First-principles data

[ωB97X-D3(BJ)] gaseous GeHMe2Cl⁻, doublet, anion of: chlorodimethylgermane (remark: the ion is at best metastable): Hirshfeld spin population on each methyl ligand = 0.06, Hirshfeld spin population on the Cl atom = 0.17